DFT results

| formula | system | method | remark | E_seg vs. substitutional solute in bulk NiAl (E_seg < 0: segregation favored) [eV] |
|---|---|---|---|---|
| substitutional P on the Ni sublattice at the Σ9 (221)/[1-10] STGB in CsCl-type NiAl | substituting for Ni 2.7 Å from the boundary plane, one solute atom per 0.74 nm² | DFT (r2SCAN) | not checked against measurements | -0.95 |